Simulation summary

| Formula | Space group | Functional | Remark | Result | lab value |
|---|---|---|---|---|---|
| Rb<sub>2</sub>K<sub>4</sub>Zn<sub>2</sub>O<sub>5</sub> | C2/m | r2SCAN | - | electrons per atom (filled shells, Rb 4p) 6.0; band centre from the valence band top (filled shells, Rb 4p) -11.18 eV; electrons per atom (filled shells, K 3p) 6.0; band centre from the valence band top (filled shells, K 3p) -12.96 eV; electrons per atom (filled shells, Zn 3d) 9.9; band centre from the valence band top (filled shells, Zn 3d) -5.13 eV | - |
| Au<sub>8</sub>In<sub>2</sub>Sn | Immm | r2SCAN | - | electrons per atom (filled shells, Au 5d) 9.7; band centre from the Fermi level (filled shells, Au 5d) -4.70 eV; electrons per atom (filled shells, In 5s) 1.3; band centre from the Fermi level (filled shells, In 5s) -5.93 eV; electrons per atom (filled shells, In 5p) 2.2; band centre from the Fermi level (filled shells, In 5p) -4.02 eV | - |
| HfPd7P2 | I4/mmm | r2SCAN | - | formation energy -0.66 eV/atom | - |
| C<sub>10</sub>H<sub>22</sub>N<sub>4</sub>O<sub>10</sub> | C2 | r2SCAN+rVV10 | - | bulk modulus 31 GPa | - |
| Y<sub>2</sub>Zr | C2/m | r2SCAN | - | electrons per atom (filled shells, Y 4d) 2.1; band centre from the Fermi level (filled shells, Y 4d) -1.06 eV; electrons per atom (filled shells, Zr 4d) 3.0; band centre from the Fermi level (filled shells, Zr 4d) -0.96 eV | - |
| CsTl2TmCl6 | R3, No. 146 | r2SCAN+rVV10 | 4f levels left out | calculated band gap 4.62 eV | - |
| LaPt3Ge | I4mm | r2SCAN | - | mean interband ε2 from 800 to 2500 nm 37 | - |
| NiSeO<sub>2</sub> | P1 | r2SCAN+U shifted to the HSE06 gap | - | onset of direct absorption at 1 per μm 2.82 eV; calculated onset above band gap 0.05 eV; onset of direct absorption at 10 per μm 3.14 eV; direct absorption at 589 nm 0.00 per μm; efficiency of an ideal solar cell 0.5 μm thick by direct absorption 6.7 % | - |
| La<sub>3</sub>Mo<sub>2</sub>O<sub>10</sub> | P1 | r2SCAN+U shifted to the HSE06 gap | - | refractive index at 589 nm (at 30° from c) 2.18; refractive index at 589 nm (at 47° from a) 2.23; refractive index at 589 nm (at 42° from b) 2.32 | - |
| MgO | Ibam | r2SCAN shifted to the HSE06 gap | - | refractive index at long wavelengths 1.63; electronic permittivity 2.65; refractive index at 589 nm 1.65; birefringence at long wavelengths 0.020; birefringence at 589 nm 0.021; Abbe number 47 | MgO (Fm-3m): refractive index = 1.7366 (at 589 nm, isotropic), electronic permittivity = 2.95 (square of refractive index) |
| RuPtSb<sub>6</sub> | C2/m | r2SCAN+rVV10 | - | field gradient Vzz (Ru) -1.75 ×10²¹ V/m²; field gradient's asymmetry (Ru) 0.26; quadrupole coupling size (Ru) 19.5 MHz; highest NQR line (Ru) 5.77 MHz | - |
| Ag2PtBr5 | Cmcm | r2SCAN+rVV10 | - | colour CIELAB (L*) 56; colour CIELAB (a*) 7; colour CIELAB (b*) 13; colour CIELAB (C*) 15 | - |